DFT-PBE run on Ru, P = 2 GPa finished: DOS within ~0.2 eV of EF = 0.791 states/eV per atom, Fermi-surface average of vF = 6.608 10⁵ m/s
WC run on Ti3Sn [Pm-3m] finished: DOS within ~0.2 eV of EF = 1.428 states/eV per atom, Fermi-surface average of vF = 1.976 10⁵ m/s